harmonic transition-state theory on r2SCAN+rVV10//rev-vdW-DF2 run on CH3CH2C(O)CHCCHCHCH(a) → CH3CHC(O)CHCCHCHCH(a) + H(a) on the Ru(0001) facet (remark: the same calculation in rev-vdW-DF2 missed its lab check on barriers) finished: 200 °C forward rate constant, log10(k/s⁻¹) = 11.9, 300 °C forward rate constant, log10(k/s⁻¹) = 12.0, 400 °C forward rate constant, log10(k/s⁻¹) = 12.1, log10(k_rev/s⁻¹) at 300 °C, per site at unit coverages = 5.9
HSE06 run on Si-I, Co interstitial defect, ground-state structure at each charge state q (remark: the spin is unsure; a charge isn't stable at this strain) finished: formation energy change ΔE_form of the defect in charge state 0 for a -1.5% hydrostatic change in cell volume = 56 meV, strain-induced shift in formation energy under -2% in-plane biaxial strain on (001), charge state q = 0 = 88 meV, strain-induced shift in formation energy under +2% in-plane biaxial strain on (001), charge state q = 0 = -91 meV, ΔE_f (q = 0) at -1% strain under uniaxial stress along [110] = 22 meV, ΔE_f (q = 0) at +1% strain under uniaxial stress along [110] = -20 meV
BEEF-vdW + harmonic transition-state theory on rescaled rev-vdW-DF2 geometries and vibrations run on inward diffusion of O at the Al-terminated θ-CuAl2(001) surface, the most weakly bound atom of an adsorbed layer of 5.5 O atoms/nm² (4 per cell), with the others left on the surface, from its most stable site on the surface to that up to 2.15 Å deep (remark: not checked against measurements) finished: log10 k (k in s⁻¹) at 200 °C = -6.1, log10 k (k in s⁻¹) at 300 °C = -2.8, log10 k (k in s⁻¹) at 400 °C = -0.4
PBEsol on rescaled r2SCAN geometries run on cubic AlRu (Pm-3m), suspended (110)-oriented film, 2.95 nm in thickness,, slab of 14 atomic layers, ordered O adlayer (7.9 atoms/nm²) on the top surface, 300 K, transport along [1-10] (remark: not checked against measurements; functionals differ widely on its moments) finished: Sharvin conductance per unit width with E_F shifted by -0.2 eV = 35.0 G₀/nm, Sharvin conductance per unit width with E_F shifted by -0.1 eV = 33.2 G₀/nm, Sharvin conductance per unit width with E_F shifted by +0.1 eV = 29.7 G₀/nm, Sharvin conductance per unit width with E_F shifted by +0.2 eV = 26.7 G₀/nm
transition-state theory on rev-vdW-DF2//r2SCAN+rVV10 run on model Ru native oxide: disordered RuO2 overlayer on Ru(0001), 3.8 OH per nm², reaction O-H* + HfCl4 → O-HfCl3* + HCl at a full inhibitor layer of acetic acid (bound by AcOH + OH* → C2H3O2* + H2O; 3.8 per nm²), less one molecule per cell,, at a gas pressure of 10 Pa, in a 1.57 nm² simulation cell (remark: not checked against measurements; from a constrained structure, not a true saddle; its electronic state is in doubt; one patch of a glass that a learned potential made; other bonds change too; the reference layer relaxed to a lower form; the true top may be higher; with estimated vibrations) finished: log10(net TOF / s⁻¹) at 150 °C, without competing reactions = 4.2, log10(net TOF / s⁻¹) at 250 °C, without competing reactions = 4.1, log10(net TOF / s⁻¹) at 350 °C, without competing reactions = 4.1
DD-r2SCAN run on wurtzite GaN (P6_3mc), N-on-Ga antisite defect, ground-state structure at each charge state q (remark: not checked against measurements) finished: E(2+/+) - E_VBM = 1.12 eV, dε(+2/+1)/dP, referenced to the VBM = -48 meV/GPa, pressure dependence of the (+2/+1) level depth below E_C, d(E_C − E_T)/dP = 85 meV/GPa
rev-vdW-DF2 run on HCO(a) → CH(a) + O(a) on the Rh(111) facet (remark: this method missed its lab check) finished: E_a from the adsorbed reactant = 1.28 eV
r2SCAN with a full core hole run on amorphous indium gallium zinc oxide with an atomic ratio of In:Ga:Zn = 2:1:1, O atom (neighbours In at 2.05 Å (which has 5 O), Ga at 2.07 Å (5 O), In at 2.24 Å (6 O), In at 2.31 Å (5 O)), pristine structure from quench run 1, 1 eV line broadening, absolute energy scale set by the measured peak of ZnO (remark: such values missed their lab check; a learned potential made the glass) finished: oxygen K-edge photoabsorption onset (defined by σ reaching 0.25 Mb) = 531.40 eV, O K-edge XAS centroid (528–548 eV) = 538.51 eV, energy position of peak 1 of 3 in the O K-edge X-ray absorption near-edge structure = 533.8 eV, energy of the 2nd of 3 maxima in the oxygen K-edge X-ray absorption spectrum = 540.6 eV, hν at O K-edge XAS peak 3 of 3 = 546.6 eV
PBEsol run on Si diffusion in the Σ9 symmetric tilt grain boundary of fcc Cu with (221) boundary plane and [1-10] tilt axis (remark: the same calculation in r2SCAN missed its lab check) finished: E_a along [1-10], with any defect formation energy included = 1.13 eV, E_a along [11-4], with any defect formation energy included = 1.35 eV, activation energy in the easiest direction minus the bulk value = -0.73 eV, minimum Q_gb plus segregation energy, relative to lattice diffusion = -0.96 eV
r2SCAN run on amorphous Ga-Zn oxide (Ga:Zn = 5:1), O atom (bonded to 3 Ga; 2.19 Å from the defect) at interstitial H (charge -1; as a hydroxyl; nearest metals Ga at 2.3 Å, Zn at 2.8 Å, Ga at 3.0 Å, Ga at 3.1 Å and Ga at 3.1 Å) (remark: not checked against measurements; a learned potential made the glass; metals trap two of the electrons, and in HSE06 such forms are almost never as stable as charge +1; without the cell's charged background, about 0.2 eV higher per unit of positive charge; with the core hole its sign may differ) finished: initial-state ΔBE(O 1s) vs. the O mean in the defect-free film = 0.00 eV, initial-state O 1s core-level shift (CLS) from the same atom's binding energy in the pristine structure = 0.22 eV
PBE0-D3(BJ)//ωB97X-D3(BJ) run on gas-phase ligand-exchange intermediate (reactants Ta(CH3O)5 + BH3, products TaH(CH3O)4 + BH2OCH3), singlet, both breaking and forming bonds present (remark: not checked against measurements) finished: ΔH_298 with respect to the isolated reactants = -147.0 kJ/mol
r2SCAN+rVV10//rev-vdW-DF2 run on CpH/Pt(111) (remark: the same calculation in rev-vdW-DF2 missed its lab check) finished: E_ad (negative = bound) = -2.82 eV, E_form using CH4 gas and H2 gas as references = 3.94 eV